According to HSE06, InAl3La4Se8 (Cm, #8) has a mixing enthalpy with respect to Pmc21 LaInSe2 and Pmc21 LaAlSe2 of 2.370 meV/atom.